Simulation summary

monoclinic BiBO3 (bismuth orthoborate) (P21/c, monoclinic) | r²SCAN shifted to the HSE06 gap+SOC | onset of direct absorption at 1 per μm: 4.05 eV | calculated onset above band gap: 0.08 eV | onset of direct absorption at 10 per μm: 4.35 eV | direct absorption at 589 nm: 0.00 per μm | efficiency of an ideal solar cell 0.5 μm thick by direct absorption: 0.0 %
rhombohedral NaAgCl2 (R-3m, rhombohedral) | r²SCAN shifted to the HSE06 gap | onset of direct absorption at 1 per μm: 4.80 eV | calculated onset above band gap: 0.70 eV | onset of direct absorption at 10 per μm: 5.86 eV | direct absorption at 589 nm: 0.00 per μm | efficiency of an ideal solar cell 0.5 μm thick by direct absorption: 0.0 %
triclinic C22H24CuN14O6 (P-1, triclinic) | r²SCAN+rVV10 shifted to the HSE06 gap | onset of direct absorption at 1 per μm: 4.71 eV | calculated onset above band gap: 0.93 eV | onset of direct absorption at 10 per μm: 5.04 eV | direct absorption at 589 nm: 0.00 per μm | efficiency of an ideal solar cell 0.5 μm thick by direct absorption: 0.0 %
monoclinic Rb2KPbF8 (P2/m, monoclinic) | r²SCAN shifted to the HSE06 gap | onset of direct absorption at 1 per μm: 4.16 eV | calculated onset above band gap: 0.09 eV | onset of direct absorption at 10 per μm: 5.32 eV | direct absorption at 589 nm: 0.00 per μm | efficiency of an ideal solar cell 0.5 μm thick by direct absorption: 0.0 %
rhombohedral KDyO2 (R-3m, rhombohedral) | r²SCAN shifted to the HSE06 gap (remark: 4f levels left out) | onset of direct absorption at 1 per μm: 5.66 eV | calculated onset above band gap: 0.13 eV | onset of direct absorption at 10 per μm: 5.76 eV | direct absorption at 589 nm: 0.00 per μm | efficiency of an ideal solar cell 0.5 μm thick by direct absorption: 0.0 %
trigonal FeBPO4(OH)2 (P3221, trigonal) | r²SCAN+U shifted to the HSE06 gap | onset of direct absorption at 1 per μm: 4.27 eV | calculated onset above band gap: 0.25 eV | onset of direct absorption at 10 per μm: 7.60 eV | direct absorption at 589 nm: 0.00 per μm | efficiency of an ideal solar cell 0.5 μm thick by direct absorption: 0.0 %
monoclinic Rb2Mg(SeO4)2·6H2O (P21/c, monoclinic) | r²SCAN shifted to the HSE06 gap | onset of direct absorption at 1 per μm: 6.85 eV | calculated onset above band gap: 0.61 eV | onset of direct absorption at 10 per μm: 7.38 eV | direct absorption at 589 nm: 0.00 per μm | efficiency of an ideal solar cell 0.5 μm thick by direct absorption: 0.0 %
C16H16Au2Cl4CuN10 (C2/m) | r²SCAN+rVV10 shifted to the HSE06 gap | onset of direct absorption at 1 per μm: 4.02 eV | calculated onset above band gap: 0.02 eV | onset of direct absorption at 10 per μm: 5.66 eV | direct absorption at 589 nm: 0.00 per μm | efficiency of an ideal solar cell 0.5 μm thick by direct absorption: 0.0 %